cubic CsLiMoO4, Co_Li, 1 out of 4
functional: DFT (PBEsol)
net spin magnetic moment per cell: 2 μ_B
largest local magnetic moment (spin contribution): 1.824 μ_B